Simulation summary

At the MACE-MPA-0 (machine-learned potential) level, the Ni-Ti compound NiTi [No. 147] (uniaxial strain ∥ [0001]: -0.5%) shows an E(ε) − E(0) of 0.101 meV/atom and an applied uniaxial stress (σ > 0 for tension) of -0.478 GPa.
According to evGW@r2SCAN, lead tin sulfide (PbSnS$_2$) [No. 38] ((001) in-plane biaxial strain of +2%) (remark: doubtful: the k-points may have missed a band edge, or a crossing of bands) has a calculated E$_g$ (direct) of 1.729 eV.